Within DD-PBE0 on HSE06 geometries, the Cu interstitial next to a Mg atom occupying an Al lattice site (Cu_i–Mg_Al) in α-Al2O3 (space group R-3c) (charge +1, spin 1/2, about C1 symmetry, nucleus: Cu with 6 O at 1.94 to 2.09 Å, 1 Mg at 2.20 Å and 1 Al at 2.26 Å, part of the defect and with the most spin) (remark: transition-metal guests' couplings missed their lab check; the orbital term is left out, and may be large) is found to have a ⁶³Cu anisotropic hyperfine constant b (A∥ = a + 2b) of -291 MHz.
Within DD-PBE0 on HSE06 geometries, a Cu atom occupying a Zn lattice site next to an Al atom occupying a Zn lattice site (Cu_Zn–Al_Zn) in wurtzite ZnO (charge +1, spin 1/2, about Cs symmetry, nucleus: Cu with 4 O at 1.92 to 2.18 Å, part of the defect and with the most spin) (remark: transition-metal guests' couplings missed their lab check; the orbital term is left out, and may be large) is found to have a ⁶³Cu anisotropic hyperfine constant b (A∥ = a + 2b) of -284 MHz.